Computed values

We ran HSE06 on ordered Cd0.125Zn0.875Se in #216 and found that its computed E_gap is 2.15 eV.
When TaVO4 in #109 is calculated with r2SCAN+U, the bulk modulus B is 231 GPa.